DFT-r2SCAN gives an O atom (bonded to 1 In, 1 Ga and 1 Zn; 3.82 Å from the defect) at interstitial H (charge +1; as a hydroxyl; nearest metals Zn at 2.4 Å, Zn at 2.5 Å, Zn at 2.7 Å, Ga at 3.1 Å and Ga at 3.1 Å) in amorphous In-Ga-Zn oxide (In:Ga:Zn = 1:2:1) (remark: not checked against measurements; a learned potential made the glass; without the cell's charged background, about 0.2 eV higher per unit of positive charge; with the core hole its sign may differ) an O 1s BE shift (initial state only) vs. mean O BE of the defect-free film of -0.51 eV and a ΔE_B(O 1s, initial state) with respect to the same site in the defect-free cell of 0.04 eV.
DFT-r2SCAN predicts that an O atom (bonded to 3 Ga; 2.91 Å from the defect) at an O vacancy (charge +2; the missing O was bonded to 3 In; nearest metals In at 1.9 Å, In at 2.3 Å, In at 2.3 Å, Ga at 3.0 Å and Ga at 3.5 Å) in amorphous InGaZnO4 (cooled at 3 K/ps) (remark: not checked against measurements; a learned potential made the glass; without the cell's charged background, about 0.2 eV higher per unit of positive charge; with the core hole its sign may differ) has an O 1s BE shift (initial state only) vs. mean O BE of the defect-free film of 0.16 eV and a ΔE_B(O 1s, initial state) with respect to the same site in the defect-free cell of 0.33 eV.